First-principles data

| Compound | Space group | Theory | Result |
|---|---|---|---|
| monoclinic TiMn4Ga | C2/m | r2SCAN meta-GGA | bulk modulus B 87 GPa |
| orthorhombic MgInGa2 | Cmcm | r2SCAN meta-GGA | electric field gradient (EFG) Vzz at magnesium nuclei -0.58 ×10²¹ V/m²; EFG asymmetry parameter η at the Mg site 1; modulus of the magnesium nuclear quadrupole coupling e²Qq/h 2.78 MHz; position of the highest-frequency peak in the magnesium NQR spectrum 0.737 MHz; electric field gradient (EFG) Vzz at indium nuclei -3.22 ×10²¹ V/m²; EFG asymmetry parameter η at the In site 0.31 |
| cubic ScCoPtSn | F-43m | r2SCAN meta-GGA | formation energy per atom -0.7 eV/atom |
| Eu2SF2 | P-3m1 | r2SCAN meta-GGA | Eu–F nearest-neighbor distance 2.49 Å; Eu–S nearest-neighbor distance 2.94 Å |